Computed values

Formula & Symmetry & Functional & G-modulus [GPa] & E [GPa] \\
\hline
VNi$_{2}$Te$_{3}$ & P2$_{1}$/m & r²SCAN & 15 & 37 \\
AuDyGe & P6$_{3}$mc & r²SCAN & 51 & 131 \\
InVTi$_{2}$ & Cmcm & r²SCAN+rVV10 & 60 & 151 \\
PtCaSb & Pnma & r²SCAN & 41 & 106 \\
SnGeSi$_{2}$ & I$\bar{4}$2d & r²SCAN+rVV10 & 51 & 125 \\
Ag$_{32}$TiSc$_{31}$ & Im$\bar{3}$m & r²SCAN & 32 & 85 \\
InY$_{2}$ & P6$_{3}$/mmc & PBEsol & 28 & 73 \\
Al$_{8}$Mn$_{4}$Y & I4/mmm & r²SCAN & 83 & 193 \\
Sc$_{2}$TeO$_{6}$ & P321 & r²SCAN+rVV10 & 73 & 192 \\
Y$_{5}$Ge$_{3}$ & P6$_{3}$/mcm & r²SCAN & 56 & 133 \\
orthorhombic AlLuO$_{3}$ & - & r²SCAN+D4 & 131 & 328 \\
η-Fe$_{3}$W$_{3}$C & - & r²SCAN & 132 & 339 \\